Formula, Symmetry, System, Theory, Remark, Result
Li2MgSi, P-43m, "H at an interstitial site (H_i), growth conditions giving the lowest defect formation energy", r2SCAN with HSE06 band edges, -, formation energy with Fermi level at valence band top (charge +1) 1.21 eV; formation energy with Fermi level at valence band top (charge -1) 1.56 eV
ScF3, Pm-3m, "interstitial H, in the growth that favours it most", r2SCAN with HSE06 band edges, -, formation energy with Fermi level at valence band top (charge +1) -3.25 eV; formation energy with Fermi level at valence band top (charge 0) 3.05 eV; formation energy with Fermi level at valence band top (charge -1) 8.93 eV
antifluorite dicalcium germanide, -, "substitutional Cr impurity at the Ca site (Cr_Ca), growth conditions giving the lowest defect formation energy", r2SCAN with HSE06 band edges, -, formation energy with Fermi level at valence band top (charge +3) 1.53 eV; formation energy with Fermi level at valence band top (charge +2) 1.22 eV; formation energy with Fermi level at valence band top (charge +1) 1.36 eV; formation energy with Fermi level at valence band top (charge 0) 1.77 eV; formation energy with Fermi level at valence band top (charge -1) 2.47 eV
magnesium chromate, Cmcm, "substitutional Tb impurity at the Mg site (Tb_Mg), chemical potentials set by the host's decomposition products", r2SCAN with HSE06 band edges, further charges may be stable, formation energy with Fermi level at valence band top (charge +1) -1.68 eV; formation energy with Fermi level at valence band top (charge 0) 0.82 eV
indium fluoride, R-3c, "Li at an interstitial site (Li_i), growth conditions giving the lowest defect formation energy", r2SCAN with HSE06 band edges, further charges may be stable, formation energy with Fermi level at valence band top (charge +1) -5.32 eV
PbFCl-type NdSF, -, "substitutional Mg impurity at the Nd site (Mg_Nd), growth conditions giving the lowest defect formation energy", r2SCAN with HSE06 band edges, further charges may be stable, formation energy with Fermi level at valence band top (charge 0) 2.32 eV; formation energy with Fermi level at valence band top (charge -1) 2.74 eV
InP, -, "erbium-for-indium substitution, under the most favorable growth conditions for the defect", r2SCAN+rVV10 with HSE06 band edges, -, formation energy with Fermi level at valence band top (charge 0) 1.65 eV
AgCuGeSe3, Cc, "Sb on Ge's site, in the growth that favours it most", r2SCAN with HSE06 band edges, -, formation energy with Fermi level at valence band top (charge -1) 1.45 eV